According to LAK + Landauer transport, 12.7 Cl atoms per nm² between two CsCl-type RuAl(110) crystals (layers listed bottom to top, close-packed directions aligned) (remark: the same calculation in r2SCAN missed its lab check on sharp joins of pure metals; an idealized interface; tunneling, so only an order of magnitude) has an areal resistance of 175 fΩ m², an average probability of electron reflection of 99.6 % and a Landauer conductance per unit area of 0.005676 ×10¹⁵ S/m².

At the LAK + Landauer transport level, the C54 TiSi2(001) / 3 atomic planes of Ta-terminated rock-salt TaN(111) / bcc Mo(110) junction (bottom → top, 6:14:16 in-plane cells, strain ε<sub>max</sub> = 2.5%, twist between close-packed rows θ<sub>12</sub> = 18° and θ<sub>23</sub> = 0°, a < b < c) (remark: the same calculation in r2SCAN missed its lab check on sharp joins of pure metals; an idealized interface) shows an areal resistance of 2.67 fΩ m², a mean electron reflection coefficient for incidence from the bottom TiSi<sub>2</sub> layer of 54.5 %, a mean electron reflection probability for incidence from the upper Mo of 77.2 % and a Landauer conductance per unit area of 0.2471 ×10¹⁵ S/m².

At the LAK + Landauer transport level, the Σ7 (41-50) twin boundary in WC-type WC (remark: the same calculation in r2SCAN missed its lab check on pure metals' clean boundaries) shows an areal resistance of 11.8 fΩ m², an average probability of electron reflection of 70.6 % and a Landauer conductance per unit area of 0.05956 ×10¹⁵ S/m².

According to r2SCAN + Landauer transport, the Σ9 (111)/(-1-15)[1-10] asymmetric tilt grain boundary in bcc Nb (remark: this method missed its lab check; may not be converged) has an areal resistance of 0.806 fΩ m², a ⟨R⟩ for electrons impinging from the (111) grain of 60.0 %, a ⟨R⟩ for electrons impinging from the (-1-15) grain of 61.1 % and a Landauer conductance per unit area of 0.7505 ×10¹⁵ S/m².

According to r2SCAN + Landauer transport, the asymmetric 27.8° grain boundary (2 -8 7)/(-10 4 1) (Σ13) in fluorite CoSi2 (remark: this method missed its lab check on pure metals' clean boundaries; a lower structure may exist; a form of nearly equal energy has another resistance) has an areal resistance of 2.04 fΩ m², a ⟨R⟩ for electrons impinging from the (2 -8 7) grain of 62.2 %, a ⟨R⟩ for electrons impinging from the (-10 4 1) grain of 62.0 % and a Landauer conductance per unit area of 0.3046 ×10¹⁵ S/m².

According to r2SCAN + Landauer transport, the MnP-type PtSi(010) / 7 atomic planes of N-terminated rock-salt TiN(111) / MnP-type PtSi(010) junction (listed from the bottom up, matched at 3:13:3 surface cells, strained by up to 2.8%, each crystal's close-packed rows turned from the last one's by 1° then 1°) (remark: this method missed its lab check on sharp joins of pure metals; an idealized interface; a lower structure may exist) has an areal resistance of 7.22 fΩ m², an average probability of electron reflection of 75.6 % and a Landauer conductance per unit area of 0.1047 ×10¹⁵ S/m².

According to PBEsol + Landauer transport, the fcc Cu(001) / Ni-terminated CsCl-type NiAl(001) junction (bottom-to-top order, 5:4 surface-cell match, maximum strain 0.7%, 27° twist between close-packed rows of successive crystals) (remark: the same calculation in r2SCAN missed its lab check on sharp joins of pure metals; an idealized interface) has an areal resistance of 0.684 fΩ m², a mean probability of electron backscattering into the lower Cu for incidence from that side of 44.7 %, a R̄ for electrons incident from the upper NiAl of 38.8 % and a Landauer conductance per unit area of 0.6106 ×10¹⁵ S/m².

At the PBEsol + Landauer transport level, the (321) twin boundary in C11b WSi2 (remark: the same calculation in r2SCAN missed its lab check on pure metals' clean boundaries; sensitive to the cell, as the crystal has few channels) shows an areal resistance of 24.0 fΩ m², an average probability of electron reflection of 77.2 % and a Landauer conductance per unit area of 0.03216 ×10¹⁵ S/m².

At the LAK + Landauer transport level, the Σ41 (540)[001] symmetric tilt grain boundary in bcc W (remark: the same calculation in r2SCAN missed its lab check) shows an areal resistance of 1.11 fΩ m², an average probability of electron reflection of 44.0 % and a Landauer conductance per unit area of 0.3969 ×10¹⁵ S/m².

At the r2SCAN + Landauer transport level, the Σ35 (513)[11-2] symmetric tilt grain boundary in rock-salt TiC (remark: this method missed its lab check on pure metals' clean boundaries) shows an areal resistance of 9.56 fΩ m², an average probability of electron reflection of 75.5 % and a Landauer conductance per unit area of 0.07901 ×10¹⁵ S/m².

At the r2SCAN + Landauer transport level, the asymmetric 22.6° grain boundary (13 -11 3)/(7 13 -9) (Σ13) in bcc Mo (remark: this method missed its lab check) shows an areal resistance of 0.901 fΩ m², a ⟨R⟩ for electrons impinging from the (13 -11 3) grain of 51.2 %, a ⟨R⟩ for electrons impinging from the (7 13 -9) grain of 52.1 % and a Landauer conductance per unit area of 0.5736 ×10¹⁵ S/m².

According to LAK + Landauer transport, the Σ5 (210)[001] symmetric tilt grain boundary in rock-salt TiN (remark: the same calculation in r2SCAN missed its lab check on pure metals' clean boundaries) has an areal resistance of 1.87 fΩ m², an average probability of electron reflection of 69.6 % and a Landauer conductance per unit area of 0.3730 ×10¹⁵ S/m².

At the r2SCAN + Landauer transport level, the Σ9 symmetric tilt CSL boundary in fcc Ir with boundary plane (221) and misorientation axis [1-10] (remark: this method missed its lab check) shows an areal resistance of 0.636 fΩ m², an average probability of electron reflection of 55.4 % and a Landauer conductance per unit area of 0.8717 ×10¹⁵ S/m².

According to PBEsol + Landauer transport, the interface between NaCl-type TaC(001) and fcc Ir(111) (bottom-to-top order, 10:15 surface-cell match, maximum strain 1.9%, 4° twist between close-packed rows of successive crystals) (remark: the same calculation in r2SCAN missed its lab check on sharp joins of pure metals; an idealized interface) has an areal resistance of 1.56 fΩ m², a mean electron reflection coefficient for incidence from the bottom TaC layer of 54.8 %, a mean electron reflection probability for incidence from the upper Ir of 77.5 % and a Landauer conductance per unit area of 0.4244 ×10¹⁵ S/m².

At the LAK + Landauer transport level, the bcc Mo(001) / Si-terminated fluorite CoSi2(001) junction (bottom-to-top order, 13:9 surface-cell match, maximum strain 0.4%, 34° twist between close-packed rows of successive crystals) (remark: the same calculation in r2SCAN missed its lab check on sharp joins of pure metals; an idealized interface) shows an areal resistance of 3.65 fΩ m², a mean probability of electron backscattering into the lower Mo for incidence from that side of 82.4 %, a R̄ for electrons incident from the upper CoSi<sub>2</sub> of 72.5 % and a Landauer conductance per unit area of 0.2121 ×10¹⁵ S/m².

According to LAK + Landauer transport, the MnP-type NiSi(010) / rock-salt TiN(001) junction (bottom-to-top order, 5:16 surface-cell match, maximum strain 2.4%, 3° twist between close-packed rows of successive crystals) (remark: the same calculation in r2SCAN missed its lab check on sharp joins of pure metals; an idealized interface; a lower structure may exist) has an areal resistance of 2.52 fΩ m², a mean electron reflection coefficient for incidence from the bottom NiSi layer of 53.9 %, a R̄ for electrons incident from the upper TiN of 77.1 % and a Landauer conductance per unit area of 0.2596 ×10¹⁵ S/m².

According to PBEsol + Landauer transport, the (41-54) twin boundary in WC-type TaN (remark: the same calculation in r2SCAN missed its lab check on pure metals' clean boundaries; a lower structure may exist; sensitive to the cell, as the crystal has few channels) has an areal resistance of 46.8 fΩ m², an average probability of electron reflection of 65.9 % and a Landauer conductance per unit area of 0.01409 ×10¹⁵ S/m².

According to LAK + Landauer transport, the asymmetric 48.2° grain boundary (5 -7 1)/(-1 -1 1) (Σ15) in L12 Al3Sc (remark: the same calculation in r2SCAN missed its lab check on pure metals' clean boundaries) has an areal resistance of 1.99 fΩ m², a ⟨R⟩ for electrons impinging from the (5 -7 1) grain of 53.5 %, a ⟨R⟩ for electrons impinging from the (-1 -1 1) grain of 51.5 % and a Landauer conductance per unit area of 0.2635 ×10¹⁵ S/m².

At the PBEsol + Landauer transport level, the interface between NaCl-type ZrN(001) and fcc Cu(111) (bottom-to-top order, commensurate at 8:15 surface unit cells, ≤1.3% strain, close-packed directions aligned) (remark: the same calculation in r2SCAN missed its lab check on sharp joins of pure metals; an idealized interface) shows an areal resistance of 1.82 fΩ m², a mean electron reflection coefficient for incidence from the bottom ZrN layer of 64.9 %, a mean electron reflection probability for incidence from the upper Cu of 67.5 % and a Landauer conductance per unit area of 0.3631 ×10¹⁵ S/m².

At the PBEsol + Landauer transport level, the hcp Ru(0001) / D513 Cu2Al3(11-20) junction (bottom-to-top order, 11:2 surface-cell match, maximum strain 2%, 1° twist between close-packed rows of successive crystals) (remark: the same calculation in r2SCAN missed its lab check on sharp joins of pure metals; an idealized interface) shows an areal resistance of 3.21 fΩ m², a mean probability of electron backscattering into the lower Ru for incidence from that side of 86.4 %, a R̄ for electrons incident from the upper Cu<sub>2</sub>Al<sub>3</sub> of 60.6 % and a Landauer conductance per unit area of 0.2286 ×10¹⁵ S/m².

According to PBEsol + Landauer transport, the Σ59 (553)[1-10] symmetric tilt grain boundary in rock-salt ZrN (remark: the same calculation in r2SCAN missed its lab check on pure metals' clean boundaries) has an areal resistance of 1.72 fΩ m², an average probability of electron reflection of 66.7 % and a Landauer conductance per unit area of 0.3870 ×10¹⁵ S/m².

According to LAK + Landauer transport, the hcp Ru(0001) / Rh2Si-terminated MnP-type RhSi(101) junction (bottom-to-top order, commensurate at 12:3 surface unit cells, ≤2.1% strain, close-packed directions aligned) (remark: the same calculation in r2SCAN missed its lab check on sharp joins of pure metals; an idealized interface; may not be converged; sensitive to the cell, as the crystal has few channels) has an areal resistance of 5.63 fΩ m², a mean probability of electron backscattering into the lower Ru for incidence from that side of 93.0 %, a R̄ for electrons incident from the upper RhSi of 39.1 % and a Landauer conductance per unit area of 0.1172 ×10¹⁵ S/m².

According to r2SCAN + Landauer transport, the (31-42) twin boundary of HCP Ti (remark: this method missed its lab check; may depend on the cell's size) has an areal resistance of 3.09 fΩ m², an average probability of electron reflection of 65.2 % and a Landauer conductance per unit area of 0.2108 ×10¹⁵ S/m².

According to r2SCAN + Landauer transport, the Σ5 (430)/(100)[001] asymmetric tilt grain boundary in CsCl-type RhAl (remark: this method missed its lab check on pure metals' clean boundaries) has an areal resistance of 4.06 fΩ m², a ⟨R⟩ for electrons impinging from the (430) grain of 62.2 %, a ⟨R⟩ for electrons impinging from the (100) grain of 66.5 % and a Landauer conductance per unit area of 0.1583 ×10¹⁵ S/m².

At the PBEsol + Landauer transport level, the Li-rich antiphase boundary on (1 0 0) with displacement vector 1/2[1 -1 0] in L12 Al3Li (remark: the same calculation in r2SCAN missed its lab check on pure metals' clean boundaries) shows an areal resistance of 0.430 fΩ m², an average probability of electron reflection of 28.7 % and a Landauer conductance per unit area of 0.6683 ×10¹⁵ S/m².

According to PBEsol + SOC + Landauer transport, the Σ7 (21-30)[0001] symmetric tilt grain boundary in hcp Hf (remark: the same calculation in r2SCAN missed its lab check) has an areal resistance of 2.79 fΩ m², an average probability of electron reflection of 58.6 % and a Landauer conductance per unit area of 0.2096 ×10¹⁵ S/m².

According to r2SCAN + Landauer transport, the Al-terminated θ-CuAl2(110) / 2 atomic planes of rock-salt TiN(001) / Al-terminated θ-CuAl2(110) junction (listed from the bottom up, matched at 5:12:5 surface cells, strained by up to 2.8%, each crystal's close-packed rows turned from the last one's by 16° then 16°) (remark: this method missed its lab check on sharp joins of pure metals; an idealized interface; may not be converged) has an areal resistance of 2.86 fΩ m², an average probability of electron reflection of 71.9 % and a Landauer conductance per unit area of 0.2510 ×10¹⁵ S/m².

At the r2SCAN + Landauer transport level, the asymmetric 33.6° grain boundary (-2 -13 5)/(-3 -3 2) (Σ33) in fcc Cu (remark: this method missed its lab check) shows an areal resistance of 0.206 fΩ m², a ⟨R⟩ for electrons impinging from the (-2 -13 5) grain of 19.9 %, a ⟨R⟩ for electrons impinging from the (-3 -3 2) grain of 17.8 % and a Landauer conductance per unit area of 0.9168 ×10¹⁵ S/m².

According to PBEsol + Landauer transport, the bcc Mo(110) / 4 atomic planes of fcc Rh(111) / bcc Mo(110) junction (listed from the bottom up, matched at 5:6:5 surface cells, strained by up to 2.8%, each crystal's close-packed rows turned from the last one's by 19° then 19°) (remark: the same calculation in r2SCAN missed its lab check on sharp joins of pure metals; an idealized interface) has an areal resistance of 1.64 fΩ m², an average probability of electron reflection of 65.6 % and a Landauer conductance per unit area of 0.3999 ×10¹⁵ S/m².

According to PBEsol + Landauer transport, the interface between bcc tantalum (110) and fcc iridium (111) (bottom-to-top order, 5:6 surface-cell match, maximum strain 0.6%, 19° twist between close-packed rows of successive crystals) (remark: the same calculation in r2SCAN missed its lab check; an idealized interface) has an areal resistance of 0.746 fΩ m², a mean probability of electron backscattering into the lower Ta for incidence from that side of 55.8 %, a mean electron reflection probability for incidence from the upper Ir of 59.6 % and a Landauer conductance per unit area of 0.7735 ×10¹⁵ S/m².

At the r2SCAN + Landauer transport level, the Σ19 (331)[1-10] symmetric tilt grain boundary in bcc Ta (remark: this method missed its lab check; may depend on the cell's size) shows an areal resistance of 0.816 fΩ m², an average probability of electron reflection of 58.3 % and a Landauer conductance per unit area of 0.7148 ×10¹⁵ S/m².

According to LAK + Landauer transport, the Σ19 (331)[1-10] symmetric tilt grain boundary in CsCl-type NiAl (remark: the same calculation in r2SCAN missed its lab check on pure metals' clean boundaries; a lower structure may exist) has an areal resistance of 0.938 fΩ m², an average probability of electron reflection of 49.5 % and a Landauer conductance per unit area of 0.5283 ×10¹⁵ S/m².